First-principles data

C on Hf's site near the interface of monoclinic HfO2(001) on amorphous SiO2, depth 0.4 Å into m-HfO₂ measured from interface 2, 7 O neighbours / HISS (remark: one site in one model; includes a wider rearrangement of the stack; its depth differs with its charge; the same calculation in HSE06 missed its lab check) / trap level Et(0/-2) above EV of monoclinic HfO₂: 5.23 eV